Calculations on TiPt3(100) (I4/mmm) (3.9 Å thin film) with r2SCAN meta-GGA yield a mean NN distance of 2.564 Å, a vertical distance between the film's topmost and bottommost nuclei of 2.064 Å and a min. internuclear distance of 2.529 Å.

With r2SCAN meta-GGA, we obtain for Ti2CoCu(110) (P4mm) (8.6 Å thin film) (remark: doubtful) a mean NN distance of 2.442 Å, a vertical distance between the film's topmost and bottommost nuclei of 6.535 Å and a min. internuclear distance of 2.351 Å.

With r2SCAN meta-GGA, we obtain for AgCu8(10-11) (R-3) (11.3 Å thin film) a mean NN distance of 2.481 Å, a vertical distance between the film's topmost and bottommost nuclei of 10.56 Å and a min. internuclear distance of 2.391 Å.

Calculations on ordered YAs0.5Sb0.5(11-20) (P63/mmc) (10.4 Å thin film) with r2SCAN meta-GGA yield a mean NN distance of 2.885 Å, a vertical distance between the film's topmost and bottommost nuclei of 8.773 Å and a min. internuclear distance of 2.800 Å.

Calculations on ordered Zr0.25Ti0.75N(100) (I4/mmm) (4.3 Å thin film) with r2SCAN meta-GGA yield a mean NN distance of 2.072 Å, a vertical distance between the film's topmost and bottommost nuclei of 2.362 Å and a min. internuclear distance of 2.053 Å.

Calculations on LuMn2Ge2(100) (I4/mmm) (3.8 Å thin film) with DFT (PBEsol) yield a mean NN distance of 2.479 Å, a vertical distance between the film's topmost and bottommost nuclei of 2.724 Å and a min. internuclear distance of 2.378 Å.

Calculations on YInSe3(11-20) (R3c) (14.1 Å thin film) with DFT (PBEsol) yield a mean NN distance of 2.670 Å, a vertical distance between the film's topmost and bottommost nuclei of 13.48 Å and a min. internuclear distance of 2.513 Å.

With DFT (PBEsol), we obtain for a thin film exposing the (101) face of V8Pt (approximately 11 Å thick, {310} in cubic notation, with niobium replacing the outermost vanadium) a mean NN distance of 2.517 Å, a thickness excluding van der Waals radii of 10.45 Å and a separation between a replacement atom and the closest atom in the rest of the thin film of 2.480 Å.